We ran DFT (PBEsol) on a (010)-oriented surface of Ag2CuSn (space group #11) (6.8 Å slab) and found that its mean distance to the nearest neighbour is 2.730 Å, its distance between the film's outermost nuclei is 4.973 Å and its shortest distance between two atoms is 2.646 Å.
We ran DFT (PBEsol) on the (010) surface of Ti3MoCN (space group Imm2) (6.3 Å film) and found that its mean distance to the nearest neighbour is 2.018 Å, its distance between the film's outermost nuclei is 4.415 Å and its shortest distance between two atoms is 1.974 Å.
When a (11-20)-oriented surface of CdZnNCl (space group #160) (6.9 Å slab) is calculated with DFT (PBEsol), the mean distance to the nearest neighbour is 2.065 Å, the distance between the film's outermost nuclei is 6.439 Å and the shortest distance between two atoms is 1.820 Å.
We ran DFT (PBEsol) on the (100) surface of ε-Cu3Sn (space group Pmmn) (8.5 Å film) and found that its mean distance to the nearest neighbour is 2.609 Å, its distance between the film's outermost nuclei is 6.787 Å and its shortest distance between two atoms is 2.568 Å.